{"compound": "sapphire (Al2O3)", "system": "O vacancy, q = +2", "method": "GGA-PBEsol", "remark": "a lower structure may have been missed; this charge state may not be the stable one", "aluminum–vacancy separation for the 4 closest aluminum atoms [Å]": 2.15}
{"compound": "AlSb", "system": "Sb vacancy, q = +3", "method": "GGA-PBEsol", "remark": "its small supercell probably lowers the symmetry; a lower structure may have been missed; this charge state may not be the stable one", "aluminum–vacancy separation for the 4 closest aluminum atoms [Å]": 3.28}
{"compound": "AlN", "system": "N vacancy, q = +1", "method": "HSE", "remark": "a lower structure may have been missed; this charge state may not be the stable one", "aluminum–vacancy separation for the 3 closest aluminum atoms [Å]": 1.94, "distance from the vacancy site to the 4th closest Al atom [Å]": 1.99}